Calculations on Y8SiAs4S3 (R-3m) with WC yield an electronic density of states near the Fermi level (within about 0.4 eV) of 0.245 states/eV per atom. With r²SCAN, we obtain for a neutral vacant Se site in YScAsSe (R3m) (supercell size: 52 atoms) an electronic density of states near the Fermi level (within about 0.4 eV) of 0.480 states/eV per atom. Calculations on substitutional Sc on the Mg site in Rb2NaMgF6 (Fm-3m) (1 out of 4) with r²SCAN yield an electronic density of states near the Fermi level (within about 0.4 eV) of 1.267 states/eV per atom. With r²SCAN-L, we obtain for substitutional Ru on the Co site (site 2 of 4) in Rh3Co7 (P-6m2) (14.3% Ru doping) an electronic density of states near the Fermi level (within about 0.4 eV) of 1.119 states/eV per atom, a spin polarisation near the Fermi level of -20.29 %, a net spin magnetisation per cell of 11.84 μB and a largest local spin magnetic moment μ_spin of 1.851 μB. With PBEsol, we obtain for a neutral Sn antisite on the Pd site (next to 3 Sn and 6 Y) in YPdSn (P31m) (supercell size: 27 atoms) an electronic density of states near the Fermi level (within about 0.4 eV) of 0.416 states/eV per atom. With MS-PBEl, we obtain for a neutral Ir antisite on the Ti site in Ti2Ir (I4/mmm) (supercell size: 27 atoms) an electronic density of states near the Fermi level (within about 0.4 eV) of 0.592 states/eV per atom. Calculations on Cs2AgPbCl6 (I4/mmm) with r²SCAN+SOC yield an electronic density of states near the Fermi level (within about 0.4 eV) of 0.149 states/eV per atom. Calculations on Te substituting for Se in Bi4SeS (P-3m1) (1 in 6) with HSE06 yield an electronic density of states near the Fermi level (within about 0.4 eV) of 0.393 states/eV per atom. Calculations on a neutral Ca-on-La antisite in CaLa6Te8 (I4/mmm) (30-atom cell) with HSE06 (remark: doubtful) yield an electronic density of states near the Fermi level (within about 0.4 eV) of 0.321 states/eV per atom. Calculations on Fe substituting for Cu (site 1 of 2) in TiCu2 (P63/mmc) (1 in 24) with BEEF-vdW yield an electronic density of states near the Fermi level (within about 0.4 eV) of 1.031 states/eV per atom, a spin polarisation near the Fermi level of 21.10 %, a net spin magnetisation per cell of 19.58 μB and a largest local spin magnetic moment μ_spin of 1.760 μB. Calculations on Pt9InSn2 (P4/mmm) with rev-vdW-DF2 yield an electronic density of states near the Fermi level (within about 0.4 eV) of 0.442 states/eV per atom. Calculations on a neutral vacant Cu site in Mn2CuGe (P4/mmm) (supercell size: 32 atoms) with BLYP yield an electronic density of states near the Fermi level (within about 0.4 eV) of 0.709 states/eV per atom, a spin polarisation near the Fermi level of -28.16 %, a net spin magnetisation per cell of 43.19 μB and a largest local spin magnetic moment μ_spin of 2.768 μB. Calculations on substitutional Ni on the Au site in Y2IrAuC (P4/mmm) (25% Ni doping) with rev-vdW-DF2 yield an electronic density of states near the Fermi level (within about 0.4 eV) of 0.412 states/eV per atom. With PBEsol, we obtain for Zr substituting for Hf (site 3 of 3) in Hf5TaC4N2 (P-3m1) (1 in 15) an electronic density of states near the Fermi level (within about 0.4 eV) of 0.196 states/eV per atom. Calculations on Ca2BiAs (P4/mmm) with HSE06 yield an electronic density of states near the Fermi level (within about 0.4 eV) of 0.342 states/eV per atom. With AM05, we obtain for a neutral Cu vacancy (site 2 of 2) in AuCu6In (P-6m2) (24-atom cell) an electronic density of states near the Fermi level (within about 0.4 eV) of 0.283 states/eV per atom. With HISS, we obtain for substitutional As on the Ge site (next to 4 Si) in Sn3Ge2Si7 (Cm) (1 out of 6) an electronic density of states near the Fermi level (within about 0.4 eV) of 0.158 states/eV per atom. Calculations on substitutional Sc on the Ti site in L12 TiPd3 (25% Sc doping) with LDA (remark: doubtful: the average over energy may be far from the value at the Fermi level itself, and can even change the other way) yield an electronic density of states near the Fermi level (within about 0.4 eV) of 0.310 states/eV per atom. With TM, we obtain for Pu2Zn3Ga (R-3m) an electronic density of states near the Fermi level (within about 0.4 eV) of 1.423 states/eV per atom, a spin polarisation near the Fermi level of 67.80 % and a largest local spin magnetic moment μ_spin of 5.217 μB. Calculations on substitutional Ag on the Cu site in rhombohedral LaCuO3 (1 out of 8) with r²SCAN+SOC yield an electronic density of states near the Fermi level (within about 0.4 eV) of 0.243 states/eV per atom. With r²SCAN, we obtain for a neutral vacant La site in La2Pt3InSi4 (P-4m2) (supercell size: 30 atoms) an electronic density of states near the Fermi level (within about 0.4 eV) of 0.332 states/eV per atom. Calculations on Y3Sc2Sb3 (P63/mcm) with EV93 yield an electronic density of states near the Fermi level (within about 0.4 eV) of 0.804 states/eV per atom. With PBEsol, we obtain for a neutral vacant Mg site (site 1 of 2) in SrMg4La5 (P4/mmm) (supercell size: 40 atoms) an electronic density of states near the Fermi level (within about 0.4 eV) of 1.239 states/eV per atom. With HLE17, we obtain for Zr4Mo4CN7 (Pm) an electronic density of states near the Fermi level (within about 0.4 eV) of 0.441 states/eV per atom.